Calculated properties

Bi₂LiAgO₆ (space group R3) / MACE-MPA-0 (machine-learned potential) (remark: without LO-TO splitting) / highest-frequency Γ mode without LO–TO splitting: 476 cm-1